| Formula | Space group | System | Method | Tensile surface stress averaged over directions [N/m] |
|---|---|---|---|---|
| In7Ga3 | No. 2 | (1-20) surface, In7Ga3-terminated, with In7Ga3 beneath | r2SCAN meta-GGA | 0.6 |
| LiYW2O8 | P2/c | (011) surface, ending in half a plane of Li2O2 over O | r2SCAN meta-GGA | 1.3 |
| LaScSb | No. 139 | (001) surface, La-terminated, with Sb beneath | r2SCAN+rVV10 | 0.0 |
| alpha-Sn | Fd-3m | (111) surface, ending in Sn over Sn | r2SCAN meta-GGA | 0.0 |
| Cd2Sn2SbP3 | C2 | (100) surface, ending in half a plane of P over Cd | r2SCAN+rVV10 | 0.9 |
| Ni3PdSi4 | No. 25 | (010) surface, terminated by half a plane of PdSi, with NiSi beneath | r2SCAN meta-GGA | 1.3 |
| SnV4O12 | No. 5 | (001) surface, O-terminated, with half a plane of V and O beneath | r2SCAN meta-GGA | -0.8 |
| vanadium sesquisulfide | No. 2 | (301) surface, V2S3-terminated, with V2S3 beneath | r2SCAN meta-GGA | 0.2 |
| YRhSn | No. 189 | (10-10) surface, Y-terminated, with Rh beneath | r2SCAN meta-GGA | 1.4 |
| La2RhCuZn4 | Amm2 | (010) surface, ending in La2RhCuZn4 over La2RhCuZn4 | r2SCAN meta-GGA | 1.1 |
| Al8C3N4 | No. 166 | (0001) surface, Al-terminated, with C beneath | r2SCAN meta-GGA | 2.7 |
| ScAsS | No. 62 | (101) surface, Sc-terminated, with S beneath | r2SCAN meta-GGA | 0.5 |
| La2Fe2I | No. 194 | (10-14) surface, terminated by 2 La, with Fe2I beneath | r2SCAN+rVV10 | 0.3 |
| CuInSe2 | P-4m2 | (100) surface, ending in half a plane of InSe over CuSe | r2SCAN+rVV10 | 0.7 |
| TiPtSi | Pnma | (001) surface, ending in Pt over Si | r2SCAN meta-GGA | 2.6 |
| NiCoAsO6 | P-31c | (0001) surface, ending in half a plane of Ni over 3 O | r2SCAN meta-GGA | -1.5 |